Computed values

Formula & Symmetry & Functional & Energy of formation [eV per atom] \\
\hline
K₆NaCaScC₆N₁₂ & R3m & r2SCAN meta-GGA & -0.8 \\
GeN₂S₂O₈F₆ & P2₁/c & rev-vdW-DF2 & -1.3 \\
tungsten rhenium boride (W₂Re₆B) & P3̄m1 & r2SCAN meta-GGA & 0.1 \\
ReInCsO₄Br₃ & P1 & HSE06 hybrid DFT & -1.5 \\